Computed values

r²SCAN predicts that an In atom (with a share of the trapped electrons; neighbours O at 2.16, 2.19 and 2.19 Å; nearest metal In at 2.85 Å; 2.6 Å from the defect) at interstitial H (charge -1; as a hydroxyl; nearest metals Ga at 2.2 Å, In at 2.6 Å, In at 2.6 Å, Zn at 2.9 Å and In at 3.4 Å) in amorphous InGaZnO4 (cooled at 270 K/ps) (remark: not checked against measurements; a learned potential made the glass; it may ionize in a larger cell; metals trap two of the electrons, and in HSE06 such forms are almost never as stable as charge +1; without the cell's charged background, about 0.2 eV higher per unit of positive charge; with the core hole its sign may differ) has an initial-state In 1s binding-energy shift (relative to its element's mean in the defect-free film) of 0.73 eV and an initial-state In 1s binding-energy shift (relative to the same atom without the defect) of 0.24 eV.
rev-vdW-DF2//r²SCAN+rVV10 gives GeH4 adsorbed on amorphous SiO2 with 4.1 OH per nm² (coverage 0.69 per nm², intact) (remark: the same calculation in r2SCAN+rVV10 missed its lab check; one small patch, and a learned potential made the glass; the surface is metastable, as it has a lower form) an adsorption energy (negative if bound) of -0.30 eV.